Task: estimate the HSE06 with spin-orbit coupling result for Na2CuSb [F-43m].
Answer: Eg^dir − Eg (HSE06+SOC) 0.00 eV

Task: estimate the r²SCAN result for W4CoB [I422].
Answer: heat of formation 0.0 eV per atom

Q: What does r²SCAN+U give for K5NiGe2O8 [Cc]?
A: The atomic volume is 18 Å³/atom.

Q: What does r²SCAN+rVV10 give for GdFe2Ge2 [I4/mmm]?
A: The incompressibility is 116 GPa.